Computed values

We ran DD-PBE0 on HSE06 geometries on an oxygen–hafnium divacancy in hafnia (space group Pca2<sub>1</sub>, no. 29) (charge -1, spin 1/2, on the O site with 3 Hf at a mean 2.10 Å, about C1 symmetry, nucleus: Hf with 8 O at 2.05 to 2.71 Å, 2.71 Å from the atom with the most spin) (remark: this charge is never the stable one; the electron may be partly the host's own; the isotropic part lacks core polarization) and found that its A<sub>iso</sub>(¹⁷⁷Hf) is -7.81 MHz and its b(¹⁷⁷Hf) in A∥ = a + 2b is -0.38 MHz.

We ran harmonic transition-state theory on optB88-vdW//rev-vdW-DF2 on IrH* + H* → Ir* + H<sub>2</sub>* on the Si-terminated IrSi(011) surface (lattice parameters b < a < c) (remark: the same calculation in rev-vdW-DF2 missed its lab check on barriers; a stray imaginary mode, so a lower structure may lie near; a lower minimum lies just before the saddle; no saddle was found on the path) and found that its lg(k<sub>f</sub>/s⁻¹) at 200 °C, site-normalised, unit coverages is 8.1, its lg(k<sub>f</sub>/s⁻¹) at 300 °C, site-normalised, unit coverages is 9.6 and its lg(k<sub>f</sub>/s⁻¹) at 400 °C, site-normalised, unit coverages is 10.6.

When the CH<sub>3</sub>NH<sub>2</sub>* → CH<sub>3</sub>* + NH<sub>2</sub>* reaction on silicon-terminated PtSi(011) (axes b < a < c) is calculated with rev-vdW-DF2 (remark: this method missed its lab check), the E<sub>TS</sub> − E<sub>IS</sub>, with the adsorbed reactant as initial state is 1.69 eV and the apparent activation energy relative to the gas-phase reactant is 0.19 eV.

We ran scalar-relativistic r²SCAN on an isolated neutral Mn–Cu atom pair (lowest electronic state found, head-on collision, by centre-of-mass energy) (remark: not checked against measurements) and found that its distance of closest approach r<sub>0</sub> at E = 1 eV is 1.726 Å, its distance of closest approach r<sub>0</sub> at E = 3 eV is 1.618 Å, its distance of closest approach r<sub>0</sub> at E = 10 eV is 1.423 Å, its distance of closest approach r<sub>0</sub> at E = 30 eV is 1.196 Å, its distance of closest approach r<sub>0</sub> at E = 100 eV is 0.942 Å and its distance of closest approach r<sub>0</sub> at E = 300 eV is 0.723 Å.

When the reaction O-H* + Hf(OiPr)4 → O-Hf(OiPr)3* + iPrOH (Hf(OiPr)4 = tetraisopropoxohafnium) at a full inhibitor layer of acetic acid (bound by AcOH + OH* → C2H3O2* + H2O; 3.4 per nm²), less one molecule per cell, on amorphous SiO<sub>2</sub> surface with an OH density of 4.1 nm⁻² (1.45 nm² cell, gas at 10 Pa) is calculated with transition-state theory on optB88-vdW//r²SCAN+rVV10 (remark: not checked against measurements; an unconfirmed saddle; one patch of a glass that a learned potential made; the separated products may be too high; the slab has a lower form; with estimated vibrations), the log10 of the net turnover frequency in s⁻¹ at 150 °C, neglecting competing reactions is 4.1, the log10 of the net turnover frequency in s⁻¹ at 250 °C, neglecting competing reactions is 4.1 and the log10 of the net turnover frequency in s⁻¹ at 350 °C, neglecting competing reactions is 4.0.

When cation-codoped polar orthorhombic HfO<sub>2</sub> containing Lu (6.25% of cation sites) and Nb (6.25% of cation sites) (stress-free, one quasi-random Hf28Lu2Nb2O64 cell, uniform polarization reversal with the polar and spacer layers swapping roles) is calculated with DFT-LDA (remark: not checked against measurements; another path to the same state is lower), the transition-state energy for polarization switching, relative to the initial polar state is 127.8 meV per formula unit.

We ran r²SCAN + harmonic transition-state theory on N<sub>i</sub> diffusion in niobium metal (space group Im-3m, no. 229) (under 1 bar each of NH3 and H2, as if the solution stayed dilute and no compound formed) (remark: this method missed its lab check on diffusivities; beyond the dilute limit, so only a formal value) and found that its common logarithm of the permeability coefficient in atoms per metre per second at 100 °C is 33.8, its common logarithm of the permeability coefficient in atoms per metre per second at 400 °C is 29.4 and its common logarithm of the permeability coefficient in atoms per metre per second at 800 °C is 27.5.

We ran r²SCAN-D4//ωB97X-D3(BJ) on the homogeneous gas-phase Nb((CH<sub>3</sub>)<sub>3</sub>CN)(N(CH<sub>3</sub>)<sub>2</sub>)3 + SiH<sub>4</sub> reaction producing Nb((CH<sub>3</sub>)<sub>3</sub>CNH)(N(CH<sub>3</sub>)<sub>2</sub>)3(SiH<sub>3</sub>) (remark: not checked against measurements) and found that its enthalpic barrier at 298 K from infinitely separated reactants along the singlet reaction path is 104.5 kJ mol⁻¹.

We ran scalar-relativistic PBE0 on an isolated neutral B–Ta atom pair (lowest electronic state found, head-on collision, by centre-of-mass energy) (remark: not checked against measurements) and found that its distance of closest approach r<sub>0</sub> at E = 1000 eV is 0.4134 Å and its distance of closest approach r<sub>0</sub> at E = 3000 eV is 0.2697 Å.

We ran a collision-limit estimate on PBE0-D3(BJ) on the gas-phase reaction GeF4(SMe2) → GeF4 + Me2S (remark: not checked against measurements; at the collision or kT/h limit) and found that its log10 of the upper limit to the high-pressure-limit rate constant (s⁻¹) at 300 °C is 13.1.

We ran LAK on r²SCAN geometries on an O atom (bonded to 3 In and 1 Zn; to 2 In and 1 Zn without the defect; 2.54 Å from the defect) at interstitial H (charge -1; as H on metal; nearest metals Zn at 1.6 Å, In at 2.0 Å, In at 2.4 Å, Zn at 2.8 Å and Ga at 3.7 Å) in In-Ga-Zn oxide (amorphous, 2:1:1 metal atomic ratio) (remark: such values missed their lab check; a learned potential made the glass; usually not the lowest form at this charge; includes a lasting rearrangement of the glass) and found that its ¹⁷O quadrupole coupling constant (C_Q) is 3.05 MHz.

When (Mg, Si)-codoped w-Al<sub>0.67</sub>Sc<sub>0.33</sub>N with Mg on 4.17% and Si on 4.17% of cation sites (stress-free, one quasi-random Al28Sc16Si2Mg2N48 cell, single domain) is calculated with DFT (PBEsol) (remark: not checked against measurements), the elastic modulus C11 is 289 GPa, the elastic modulus C12 is 144 GPa, the elastic modulus C13 is 131 GPa, the elastic modulus C33 is 181 GPa and the elastic modulus C44 is 94 GPa.

When the reaction Al(CH2CHCH2)(C2H5)* → Al(C2H5)* + CH2CHCH2* on Al/Ni-terminated NiAl(110) is calculated with r²SCAN+rVV10//rev-vdW-DF2 (remark: the same calculation in rev-vdW-DF2 missed its lab check; no saddle was found on the path), the ΔE<sub>max</sub> of the proposed path vs. adsorbed reactant is 0.07 eV.

We ran r2SCAN meta-GGA on the metal with the most spin at an O vacancy (charge +1) in In-Ga-Zn oxide (amorphous, 3:1:2 metal atomic ratio) (remark: not checked against measurements; a learned potential made the glass; this method's Ga and In couplings were 30 to 70% too small in two measured radicals; the isotropic part lacks core polarization; such forms are almost never the stable ones; some sites may ionize in a larger cell; some sites aren't minima in HSE06) and found that its isotropic ⁶⁹Ga hyperfine coupling (mean over 6 sites where that is Ga) is 1367 MHz, its isotropic ⁶⁹Ga hyperfine coupling (lowest of 6 sites where that is Ga) is 542 MHz, its isotropic ⁶⁹Ga hyperfine coupling (highest of 6 sites where that is Ga) is 2555 MHz and its scatter (1σ) of the isotropic ⁶⁹Ga hyperfine coupling (over 6 sites where that is Ga) is 708 MHz.

We ran harmonic transition-state theory on r²SCAN+rVV10//rev-vdW-DF2 on the surface reaction CH<sub>2</sub>CHCHCH<sub>2</sub>_ads → CH<sub>2</sub>CHCHCH_ads + H_ads on single-crystal Rh(111) (remark: the same calculation in rev-vdW-DF2 missed its lab check on barriers; the slab's lower magnetic state isn't used) and found that its 200 °C forward rate constant, log10(k/s⁻¹) is 8.7, its 300 °C forward rate constant, log10(k/s⁻¹) is 9.4, its 400 °C forward rate constant, log10(k/s⁻¹) is 9.9, its log10 of the backward rate constant in site⁻¹ s⁻¹ at 300 °C and unit coverages is 7.3 and its log10 of the probability of reaction per surface impingement from the gas at 300 °C is 0.0.

When Ta(CH<sub>3</sub>)<sub>3</sub>Cl<sub>2</sub> adsorbed on the Si-terminated TaSi<sub>2</sub>(10-12) surface is calculated with detailed balance with unit sticking on r²SCAN+rVV10//rev-vdW-DF2 (remark: the same calculation in rev-vdW-DF2 missed its lab check on binding energies), the log₁₀ of the desorption rate coefficient in s⁻¹ at 200 °C is 9.0, the log₁₀ of the desorption rate coefficient in s⁻¹ at 300 °C is 11.2 and the log₁₀ of the desorption rate coefficient in s⁻¹ at 400 °C is 12.7.